First-principles data

Task: estimate the r2SCAN with semicore states result for a Zn atom (bonded to 4 O at 1.91 to 2.12 Å) in amorphous InGaZnO4 with a low mass density of 4.75 g cm⁻³ (quenched structure 6, no defects) (remark: such values missed their lab check; a learned potential made the glass; the sign means little, as η is near 1).
Answer: C_Q(⁶⁷Zn) 24.9 MHz

Q: What does ωB97M-V/SMD//B3LYP-D4 give for the intermediate in the aqueous cleavage of the Si-C bond of Si(OH)2F-CH3 (a cluster model of a low-k organosilicate) by F⁻ (3 further explicit waters, etchant at 1 mol/L, associative path; at this point: adduct)?
A: The bond order (Wiberg) of the Si–C linkage to the departing fragment is 0.76, the IAO partial charge of the central Si is 1.86 e and the IAO charge q(C) of the leaving atom is -0.94 e.